Simulation summary

With HSE06 on r2SCAN+rVV10 geometries, we obtain for a free-standing (001) film of 6 cation layers cut from monoclinic (P21/c) ZrO2 (in-plane lattice relaxed, with areas as cut, bare) (remark: not checked against measurements; the film left that phase as it relaxed, and what it became depends on the search; the k-mesh can miss a band edge) an ionisation energy (mean of both faces) of 9.03 eV, an electron affinity (mean of both faces) of 3.28 eV and a calculated band gap (counting any surface states) of 5.75 eV.

Calculations on a freestanding polar orthorhombic (Pmn2_1) HfO2 (110) slab with 5 cation layers (Miller indices referred to a 3.4 × 5.1 × 3.8 Å cell, under -1.5% biaxial strain, clean surfaces) with one-shot HSE06 on r2SCAN+rVV10 orbitals and geometries (remark: this method missed its lab check; the k-mesh can miss a band edge) yield an ionisation energy (from the bulk band edge, mean of both faces) of 8.07 eV.

Calculations on a free-standing (100) film of 6 cation layers cut from polar orthorhombic (Pca21) Hf0.5Zr0.5O2 (polar axis c, Hf and Zr in alternate planes, 2×1 cell, bare) with one-shot HSE06 on r2SCAN+rVV10 orbitals and geometries (remark: this method missed its lab check; the k-mesh can miss a band edge) yield an ionisation energy (from the bulk band edge, polarization's positive face) of 8.53 eV and an ionisation energy (from the bulk band edge, polarization's negative face) of 9.26 eV.